crystal & space group & system & functional & result \\
\hline
CaMnSiS4 & Cmcm, No. 63 & - & DFT (r2SCAN) & density 2.62 g/cm³; energy above competing phases 80 meV/atom; cohesive energy 4.41 eV/atom \\
Ca2FeOsO6 & P21, No. 4 & - & r²SCAN+U & magnetic moment 0.00 μB per atom \\
Rb3Ca2VMo2O12 & C2/c & - & an optimally tuned hybrid (PBE-based, with a spin-orbit correction) & computed excess of the least direct gap over the band gap, by the optimally tuned hybrid 0.03 eV \\
CaPtO2 & C2/m, No. 12 & - & a fit to the RPA's screening (on r²SCAN's bands) & inverse range of the screening 1.45 Å⁻¹ \\
Sc3MgZr4Tc16 & P3m1, No. 156 & - & DFT (r2SCAN) & bulk modulus 212 GPa \\
W4Re3Ir & Im-3m, No. 229 & - & r²SCANh & computed band gap 0.00 eV \\
TaSb3O8 & P-1, No. 2 & gap: G0W0, wavelength: 193, period: 100, width: 30, height: 150 & Meep, on r²SCAN+rVV10 with the gap of G0W0@r²SCAN & wire-grid extinction ratio at 193 nm 43.1 dB; wire-grid transmittance at 193 nm 18 % \\
Ba3O2 & P4/nmm, No. 129 & - & rev-vdW-DF2 & volume 26.9 Å³ per atom \\